Simulation summary

| compound | system | functional | remark | harmonic wavenumber [cm-1] | harmonic wavenumber with D in place of H [cm-1] |
|---|---|---|---|---|---|
| (101) surface of α-cristobalite SiO2 with 4.9 Q³ silanols/nm² | band of the bend of OH bonded to Si (the higher in wavenumber of 2 such; one mode per cell) at the reacting site before the step Hf-O-H* + SiMe3(NMe2) → Hf-O-SiMe3* + HNMe2 (earlier: HfCl4 binds at O-H and loses Cl as HCl, then H2O replaces the grafted group's Cl with OH, releasing HCl (three times)), in-plane cell area of 1.6 nm² | r²SCAN+rVV10 | such values missed their lab check in r2SCAN+rVV10 | 1088 | 808 |